Formula  Space group  System  Functional  Remark  Density of states within about 0.4 eV of the Fermi level [states/eV per atom]
Hf5ZrC3N3  Amm2  S substituting for N (next to 5 Hf and 1 Zr), 8.33% S  PBEsol  -  0.225
Ti2Ru3Ga  P4/mmm, #123  -  r2SCAN  doubtful  0.395